Computed values

Within transition-state theory on r2SCAN+rVV10, the reaction O-H* + WF6 → O-WF5* + HF (first ligand exchange) on Si0.5Ge0.5(100), each dimer Si-OH/Ge-H, with the orientation alternating between the two sides of the row (1.22 nm² cell) (remark: this method missed its lab check on barriers; one random arrangement of the alloy) is found to have a log10 of the rate constant of crossing the barrier in s⁻¹ (from the adsorbed state, 300 °C) of 8.4 and a log10 of the rate constant of crossing the barrier in s⁻¹ (from the adsorbed state, 400 °C) of 9.1. The H-Cl pair (H_i–Cl_S) in 2H-tungsten disulphide (2H polytype, at the measured lattice, charge 0, Cs symmetry, local vibrational mode: the 2nd highest of 6, a bend or wag of H across its bonds to W and Cl) was studied in r²SCAN, where its isotope shift of the harmonic wavenumber (D in place of the defect's H) equals -216.8 cm-1 and its harmonic H/D wavenumber ratio (D in place of the defect's H) equals 1.381.